Simulation summary

formula, system, theory, remark, quadrupolar coupling C_Q(²H) [MHz], EFG asymmetry parameter η
amorphous In-Ga-Zn oxide (In:Ga:Zn = 3:1:1), "H atom (neighbours Zn at 1.68 Å (which has 3 O), In at 1.84 Å (5 O); nearest O at 2.73 and 2.78 Å) at an O vacancy holding two H (charge 0; as two H on metals; the missing O was bonded to 3 In; nearest metals In at 2.0 Å, In at 2.2 Å, In at 2.5 Å, Zn at 2.6 Å and In at 3.6 Å)", r2SCAN meta-GGA, "such values missed their lab check, which had only other elements; a learned potential made the glass", 0.072, 0.18